- sodium cerium sulfide (NaCeS2) (R-3m): r²SCAN computed energy band gap 0.84 eV
- lithium cerium sulfide (LiCeS2) (R-3m): r²SCAN computed energy band gap 0.61 eV
- La3SeS2 (P-3m1): HISS DOS near EF (about ±0.2 eV) 0.453 states/eV per atom
- Hf2ZrAu3Ag3Zn3 (Imm2): r²SCAN E_f -0.28 eV/atom
- CuBiSeO (P4/nmm), at 3 GPa: LDA+SOC average volume per atom 16.0 A^3/atom
- strontium copper oxide (SrCu2O3) (Cmmm): r²SCAN (remark: without LO-TO splitting) ω_max(Γ) 600 cm-1
- iron cobalt silicide (Fe2CoSi) (F-43m), in the unit cell of Fe2CoGe: HSE computed energy band gap 0.00 eV
- titanium iridium germanide (TiIrGe) (P-6m2): r²SCAN average volume per atom 15.0 A^3/atom
- Mg2STe (R3m), strained +4.5% in shear between [1-100] and [0001]: HSE computed lowest direct bandgap 2.308 eV
- Ga5InN6 (P3m1): GGA-PBEsol lowest zone-centre optic mode frequency (negative when imaginary) 59.67 cm-1
- intermetallic BaRhGa (P4/nmm): MACE-MPA-0 (machine-learned potential) (remark: doubtful: it relaxed to a cell whose proportions differ from the given one's by over 8%) bulk modulus B0 10 GPa
- hafnium nickel silicide (Hf4NiSi) (I422): MACE-MPA-0 (machine-learned potential) lowest zone-centre optic mode frequency (negative when imaginary) 74.61 cm-1